Calculated properties

Task: estimate the ωB97X-D3(BJ) result for the transition state of the gas-phase ligand exchange WCl5 + Zn(C2H5)2 → W(C2H5)Cl4 + Zn(C2H5)Cl (doublet path).
Answer: length of the developing zinc–chlorine bond 2.92 Å and MBO of the forming Zn–Cl bond 0.09

Q: What does rev-vdW-DF2//r²SCAN+rVV10 give for the reaction Mo(MeCp)(CO)2(NO) → Mo(MeCp)(CO)2* + NO* (Mo(MeCp)(CO)2(NO) = dicarbonyl(methylcyclopentadienyl)(nitrosyl)molybdenum) on pristine Pt(111) (1.07 nm² of surface per supercell) (remark: r2SCAN+rVV10 missed its lab check on barriers; its electronic state is in doubt)?
A: The activation barrier from the adsorbed state is 0.12 eV and the transition-state energy relative to the separated reactants is -2.59 eV.

Q: What does ωB97M(2)//PBE0-D3(BJ) give for the gas-phase reaction Al(iPr-amd)I2 → Al(CH3)I2 + CH3CH(CH3)NCNCH(CH3)CH3 (iPr-amd: N,N'-diisopropylacetamidinate) (remark: not checked against measurements)?
A: The reaction enthalpy ΔrH at T = 298 K is 288.1 kJ/mol.

Task: estimate the r2SCAN meta-GGA result for a free-standing 1.19 nm thick (111) film of Ag (space group Fm-3m) (5 atomic layers, 300 K, current along [1-21]) (remark: not checked against measurements).
Answer: ballistic conductance per width G/W at -0.2 eV relative to the Fermi level 13.1 G₀/nm, ballistic conductance per width G/W at -0.1 eV relative to the Fermi level 13.2 G₀/nm, ballistic conductance per width G/W at +0.1 eV relative to the Fermi level 13.3 G₀/nm and ballistic conductance per width G/W at +0.2 eV relative to the Fermi level 13.3 G₀/nm

Q: What does r2SCAN meta-GGA give for P21/c-phase Hf0.5Zr0.5O2 with 3.12% of the cation sites taken by Gd and 1.56% of the anion sites taken by F (fully relaxed, single Zr16Hf15GdO63F SQS) (remark: not checked against measurements)?
A: The energy relative to the polar orthorhombic Pca2_1 phase is -51.4 meV per formula unit.

Task: estimate the PBE0-D3(BJ)//ωB97X-D3(BJ) result for gaseous RhCp(CNMe) (name: (cyclopentadienyl)(methyl isocyanide)rhodium) (remark: not checked against measurements; a ground state's spin is unsure).
Answer: vertical ionization energy 6.11 eV, ionization energy (adiabatic) 5.85 eV, vertical EA 0.45 eV and adiabatic electron affinity EA_ad 1.13 eV

Task: estimate the harmonic transition-state theory on r²SCAN+rVV10//rev-vdW-DF2 result for the reaction CHCHCHC* → CHCHCH* + C* on Si-terminated tetragonal WSi2(112) (remark: the same calculation in rev-vdW-DF2 missed its lab check on barriers; the surface itself rearranges; the barrier may be too low, as DFT didn't follow the whole path; a much lower path may exist).
Answer: log₁₀ of the forward rate constant kf (s⁻¹) at 200 °C -6.0, log₁₀ of the forward rate constant kf (s⁻¹) at 300 °C -2.7, log₁₀ of the forward rate constant kf (s⁻¹) at 400 °C -0.3 and log10 of the backward rate constant in site⁻¹ s⁻¹ at 300 °C and unit coverages 4.8

Q: What does harmonic transition-state theory on RPBE//rev-vdW-DF2 give for the reaction Al(N(CH3)2)(dmap)* → Al(dmap)* + N(CH3)2* on Al-terminated θ-CuAl2(001) (dmap: 1-dimethylamino-2-propoxide) (remark: the saddle has no imaginary mode on a rigid slab)?
A: The log₁₀ of the forward rate constant kf (s⁻¹) at 200 °C is 8.7, the log₁₀ of the forward rate constant kf (s⁻¹) at 300 °C is 9.6, the log₁₀ of the forward rate constant kf (s⁻¹) at 400 °C is 10.2 and the log10 of the backward rate constant in site⁻¹ s⁻¹ at 300 °C and unit coverages is 8.3.

Task: estimate the GGA-PBEsol result for polar orthorhombic (Pca21) HfO2 with Sc on 18.8% of the cation sites and compensating vacancies on 4.69% of the O sites (stress-free, one quasi-random Hf26Sc6O61 cell, single domain, axis 1 the long one and 3 along the polarization as counted from fluorite) (remark: not checked against measurements; the polar phase is strongly distorted; a more distorted form of the stress-free polar phase is lower).
Answer: C44 64 GPa, C55 48 GPa and C66 84 GPa

Q: What does r2SCAN meta-GGA give for interstitial Ge in zinc-blende SiGe (space group F-43m) (an ordered alloy, in its lowest form at each charge) (remark: the same atoms are lower as another defect; not checked against measurements)?
A: The V_rel (q = 0) is 18.0 Å^3, the (dE_f/dε_∥)_min over orientations, (001) biaxial strain, tension positive, q = 0 is -156 meV/%, the (dE_f/dε_∥)_max over orientations, (001) biaxial strain, tension positive, q = 0 is -107 meV/%, the minimum ∂E_form/∂ε over orientations, uniaxial tension along [110] with lateral relaxation, charge state 0 is -128 meV/% and the dE_f/dε for uniaxial stress ∥ [110] (ε > 0 in tension, q = 0, max. over orientations) is -22 meV/%.

Q: What does unimolecular rate theory on CCSD(T)//PBE0-D3(BJ) give for gaseous Al(N(CH3)2)I2 (p = 10 Pa, p(N2) = 100 Pa) (remark: the same calculation in ωB97M-V missed its lab check on main-group rates)?
A: The log10 of the total first-order rate constant for one-step unimolecular decomposition, in s⁻¹, at 100 °C is -10.2, the log10 of the total first-order rate constant for one-step unimolecular decomposition, in s⁻¹, at 200 °C is -5.2, the log10 of the total first-order rate constant for one-step unimolecular decomposition, in s⁻¹, at 300 °C is -1.9, the log10 of the total first-order rate constant for one-step unimolecular decomposition, in s⁻¹, at 400 °C is 0.4 and the T(k_tot = 0.01 s⁻¹) for one-step unimolecular decomposition is 300 °C.

Task: estimate the r2SCAN meta-GGA result for an oxygen vacancy defect next to boron replacing silicon in low quartz (silica) (μ_tot(q = 0) = 1 μB, μ_tot(q = -1) = 0 μB) (remark: the pair isn't bound at some charges; such energies were too low in their lab check).
Answer: photon energy of vertical emission on electron capture at charge 0, if radiative 0.44 eV, vertical defect-to-conduction-band transition energy, initial charge -1 4.99 eV, vertical emission energy for radiative hole capture at charge state -1 1.62 eV and E_abs for hole photoemission to the valence band from q = 0 (vertical) 6.16 eV

Q: What does PW6B95-D3(BJ)//ωB97X-D3(BJ) give for the precursor complex in the gas-phase ligand metathesis of Ga(CH3)3 with AlI3 giving Ga(CH3)2I and Al(CH3)I2 (S = 0) (remark: not checked against measurements)?
A: The relative enthalpy ΔH at 298 K (isolated reactants taken as zero) is -41.2 kJ/mol.

Task: estimate the HSE06 hybrid DFT result for Zn on Ga's site in wurtzite GaN (space group P63mc) (charge 0, spin 1/2, about Cs symmetry, nucleus: Ga with 4 N at 1.93 to 1.95 Å, 1.95 Å from the atom with the most spin) (remark: the isotropic part lacks core polarization).
Answer: ⁶⁹Ga A-tensor eigenvalue of least magnitude -82.9 MHz, intermediate-magnitude principal value of the ⁶⁹Ga hyperfine tensor -86.5 MHz and largest-magnitude principal value of the ⁶⁹Ga hyperfine tensor -86.9 MHz

Task: estimate the r²SCAN-D4//ωB97X-D3(BJ) result for the gas-phase dissociative ionization e⁻ + NbF4(NHMe) → NbF4 + NHMe⁺ (rearranged) + 2 e⁻ (remark: not checked against measurements).
Answer: Eth (thermochemical, 0 K) 9.50 eV

Task: estimate the r2SCAN meta-GGA result for a carbon vacancy defect next to a silicon-on-carbon antisite defect in 4H-silicon carbide (4H polytype, charge 0, on the C site with 4 Si at 1.89 Å and the C site with 4 Si at 1.88 to 1.90 Å, atom: Si with 4 Si at 2.16 to 2.23 Å, part of the defect) (remark: leaves out electrons in basins with no nucleus).
Answer: net Bader charge on Si in the ground state 1.28 e

Task: estimate the B2GP-PLYP-D3(BJ)//ωB97X-D3(BJ) result for GeBrI → GeBr + I (gas phase) (remark: not checked against measurements).
Answer: bond dissociation energy D_0 2.77 eV

Q: What does r²SCAN-D4//ωB97X-D3(BJ) give for the gas-phase dissociative electron attachment e⁻ + CHBr → CBr + H⁻ (remark: not checked against measurements; a ground state's spin is unsure)?
A: The Eth (thermochemical, 0 K) is 2.74 eV.

Q: What does r²SCAN on r²SCAN+rVV10 geometries give for La substituting for Hf paired with an O vacancy at the 180° domain wall on (010) in polar orthorhombic (Pca2₁) Hf0.5Zr0.5O2 (unchanged tetragonal pattern, no offset of the polar layers, alternating (001) cation layers, defect complex of charge +1 at (0, 0, 0) and (0.25, -0.25, 0.25) in the nonpolar parent's unit cell, 3-coordinated O site, one complex per 53 Å² of domain wall, wall propagating by O shifts within the same cation tetrahedron) (remark: not checked against measurements)?
A: The clean-wall barrier for an equal wall area is 0.158 eV.

Task: estimate the B3LYP-D4/C-PCM result for the first intermediate in the aqueous cleavage of the Si-N bond of Si(NHSiH3)2F-NHSiH3 (a cluster model of silicon nitride) by water (helped by NH4⁺) (3 further explicit waters, etchant at 1 mol/L, associative path; at this point: adduct).
Answer: Si–N distance to the leaving group 1.761 Å, silicon–oxygen distance in the new bond 1.925 Å and ∠(new bond, bond to LG) 90 deg

Task: estimate the a mean-field microkinetic model on RPBE//rev-vdW-DF2 (worse than guessing on published processes) result for the three-pulse thermal ALD process for Al3Sc with ScI3 first, AlI3 second and H2 third on Al- and Sc-co-terminated Al3Sc(111) (doses: 10 Pa for 2 s then 100 Pa for 10 s then 100 Pa for 10 s, with 5 s purges) (remark: this model missed its lab check; etching; that may be false, as this functional puts deposition too far uphill; the amount may depend on the film's assumed reach).
Answer: net Al atom uptake per ALD cycle at 300 °C -11 atoms/nm², net Sc atom uptake per ALD cycle at 300 °C -3.8 atoms/nm², net Al atom uptake per ALD cycle at 400 °C -11 atoms/nm² and net Sc atom uptake per ALD cycle at 400 °C -3.8 atoms/nm²

Q: What does r²SCAN-D4//ωB97X-D3(BJ) give for gaseous RuCl2Br⁺ (triplet, cation of: bromodichlororuthenium) (remark: a ground state's spin is unsure)?
A: The relative electronic energy of the quintet state (triplet = 0) is 0.06 eV.

Task: estimate the HSE06 on r²SCAN geometries result for an H atom (neighbours Zn at 1.65 Å (which has 3 O), Zn at 1.95 Å (5 O); nearest O at 2.69 and 2.78 Å) at an O vacancy holding one H (charge 0; as H on metal; the missing O was bonded to 1 In, 1 Ga and 1 Zn; nearest metals Ga at 2.0 Å, In at 2.0 Å, Zn at 2.1 Å, Zn at 2.8 Å and Ga at 3.0 Å) in melt-quenched amorphous InGaZnO4 (quench rate 3 K/ps) (remark: not checked against measurements; a learned potential made the glass; it may ionize in a larger cell; this form is never the stable one in HSE06).
Answer: A_iso(¹H) 135 MHz, ¹H hyperfine interaction along the principal axis of weakest coupling 132 MHz, intermediate-magnitude principal value of the ¹H hyperfine tensor 132 MHz and principal value of A(¹H) with the largest magnitude 141 MHz

Q: What does ωB97M-V//ωB97X-D3(BJ) give for gaseous GaMe3 (name: trimethylgallium (TMGa))?
A: The vertical ionization energy is 9.59 eV.

Task: estimate the r²SCAN with semicore states result for an O atom (bonded to 1 Ga and 3 Zn at 1.83 to 2.40 Å) in amorphous Ga-Zn oxide (Ga:Zn = 1:1) (defect-free, quenched sample 1) (remark: such values missed their lab check; a learned potential made the glass).
Answer: C_Q(¹⁷O) 3.77 MHz

Task: estimate the r2SCAN meta-GGA result for carbon replacing nitrogen in β-silicon nitride (N site with Si coordination number 3 and average bond distance 1.73 Å, supercell moment 0 μB for charge +1, 1 μB for charge 0) (remark: a lower electronic state was found; such energies were too low in their lab check).
Answer: photon energy of vertical emission on electron capture at charge +1, if radiative 1.31 eV and E_abs for hole photoemission to the valence band from q = +1 (vertical) 3.67 eV

Task: estimate the LAK ΔSCF on r²SCAN geometries result for an O atom (bonded to 4 Hf at 2.13 to 2.37 Å; 2.0 Å from the defect's centre; 4.5 Å into the monoclinic HfO2(010) from the electrode's outer plane) at an O vacancy (4.4 Å into the monoclinic HfO2(010) from the electrode's outer plane) in a stack of monoclinic HfO2(010) between TiN(001) electrodes with 7.5 more O per nm² (remark: atoms' shifts narrowly missed their lab check; one small model of the interface; the shift's zero is unsure by a few tenths of an eV).
Answer: BE(O 1s) − mean BE(O 1s in defect-free monoclinic HfO2(010), 3–5.5 Å from the metal) 0.88 eV

Task: estimate the r2SCAN meta-GGA result for H at the Σ9 (221)[1-10] symmetric tilt grain boundary in fcc Rh (interstitial, 4.62 solute atoms per nm²).
Answer: minimum H–Rh separation 1.83 Å, hydrogen solute charge by Bader partitioning -0.10 e and change in grain boundary normal expansion with respect to the clean boundary 0.08 Å

Task: estimate the rev-vdW-DF2 result for CH2NH(ads) → CH2N(ads) + H(ads) on tetragonal MoSi2(110) (Mo/Si termination) (remark: not checked against measurements).
Answer: reaction energy at infinite separation of the adsorbed species -0.03 eV

Task: estimate the r²SCAN+rVV10 result for polar orthorhombic (Pca21) HfO2 with Y on 3.12% of the cation sites and F on 1.56% of the anion sites (fully relaxed, single Hf31YO63F SQS).
Answer: effective CN of Y 6.9, average bond length of Y 2.244 Å, effective CN of Hf 6.8, average bond length of Hf 2.132 Å, effective CN of O 3.4 and average bond length of O 2.133 Å

Task: estimate the LAK on r²SCAN geometries result for an O atom (bonded to 3 In at 2.03 to 2.12 Å) in In-Ga-Zn oxide (amorphous, 10:1:1 metal atomic ratio) (quenched, defect-free, sample ID 3) (remark: such values missed their lab check; a learned potential made the glass).
Answer: C_Q(¹⁷O) -2.71 MHz

Task: estimate the HSE06 (relaxed in HSE06) result for interstitial O in amorphous In-Ga-Zn-O with an In:Ga:Zn atomic ratio of 2:1:1 (where, in charge state 0, a peroxide bond joins an O lying 2.01 Å from Ga and 2.18 Å from In to an O lying 2.20, 2.21 and 2.60 Å from three In atoms) (remark: a learned potential made the glass; not checked against measurements, and a related check on crystals missed; one site in one model).
Answer: effective two-electron correlation energy (U_eff) -0.47 eV